Calculated properties

Q: What does r2SCAN+U give for InVF6 [R-3]?
A: The magnitude of the V quadrupole coupling constant is 10.3 MHz, the position of the highest-frequency peak in the vanadium NQR spectrum is 2.21 MHz, the main component V_zz of the EFG tensor at F is 10.9 ×10²¹ V/m² and the η_Q(F) is 0.13.

Task: estimate the r2SCAN+U result for SrFe2(PO4)2 [P21/c].
Answer: cell volume per atom 12.3 Å^3/atom